Ag2AlSn [P4/mmm]; DFT-PBEsol; calculated bandgap: 0.00 eV
NbWMo2Si8 [P4/mmm]; r2SCAN+SOC; density of states within about 0.4 eV of the Fermi energy: 0.185 states/eV per atom
PNO2F6 [Cmmm]; PBEsol+D3 (remark: doubtful: it relaxed to a cell whose proportions differ from the given one's by over 8%); CBM effective mass: 8.89 mₑ
MgCd2Sb2 [P-3m1]; MACE-MPA-0 (machine-learned potential); heat of formation: -0.14 eV per atom
AlSiS3 [P-31m]; PET-OMat-S+D3(BJ) (machine-learned potential); heat of formation: -0.91 eV per atom
MoPd3 [I4/mmm]; DFT (r2SCAN); θD^el: 388.2 K
Ga2AlN2P [Imm2], +0.5% biaxial strain in the (100) plane; hybrid DFT (HSE06); calculated lowest direct band-gap energy E_dir: 1.117 eV; E_strained − E_unstrained: 0.690 meV/atom; average in-plane normal stress (+ tensile, − compressive): 1.692 GPa
ZrLiSi [P-6m2]; DFT-PBEsol; V/N: 15.7 Å3/atom